compound, symmetry, system, method, remark, result
PtSSe, C2/m, "+4.5% biaxial strain in the (010) plane, other dimensions held", PBE+D3(BJ), -, total energy per atom referenced to zero strain 32.36 meV per atom; average in-plane stress (tensile positive) 5.523 GPa
W3MoO12, "Cm, No. 8", uniaxial [100] strain of +1.2%, HSE06@PBE, -, computed minimum direct energy gap 2.931 eV
HfSn3Se8, I-42m, -, GGA-PBE, -, volume per atom 27 Å³/atom
Ni5Ge3, "Cmmm, No. 65", -, GGA-PBEsol, -, volume per atom 12 Å³/atom
SnSiO4, P21, -, HSE06@PBE, -, computed band gap 4.9 eV
ScGaAl2N4, "Cm, No. 8", -, PET-OMat-S (machine-learned potential), -, G_Hill 80.22 GPa; modulus of elasticity (Hill average) 207.4 GPa; Hill-averaged Poisson ratio 0.293; longitudinal sound velocity v_l (polycrystalline) 8.356 km s⁻¹; transverse sound velocity v_t of the polycrystalline aggregate 4.524 km s⁻¹; Debye temperature Θ_D from the average sound velocity 658.4 K
Mo3Te, Fm-3m, -, r²SCAN, -, density of states within about 0.2 eV of the Fermi energy 1.234 states/eV per atom
SnGeSe4, Cmmm, -, GGA-PBEsol, -, density of states within about 0.2 eV of the Fermi energy 0.469 states/eV per atom
CaPbPBr, Pmm2, -, r²SCAN, without LO-TO splitting, maximum zone-center phonon frequency (no LO-TO splitting) 301 cm-1
MgZn4S3Se2, "R3m, No. 160", -, AM05, -, volume per atom 22 Å³/atom
CaCd2As2, "P-3m1, No. 164", (0001) in-plane biaxial strain of -1.5%, GGA-PBE, doubtful: the gap is so narrow that the bands may be inverted, m_h* (harmonic average over directions) 0.063 m₀
Ba4FeNiO8, "Pc, No. 7", -, r2SCAN+rVV10, -, density of states within about 0.4 eV of the Fermi energy 0.232 states/eV per atom; near-E_F spin polarization 87.33 %; highest spin moment of any atom 2.697 μ_B